Computed values

Formula	Case	Functional	Surface energy γ [J/m²]	measured
tetragonal ZrO2	(100)-oriented surface, 3.6 Å thick film	LDA	1.22	ZrO2 (tetragonal, P42/nmc): mean surface energy 0.9 J/m² (powder, nanostructure, surface enthalpy, nanocrystalline, area from XRD crystallite size, oxide melt solution calorimetry)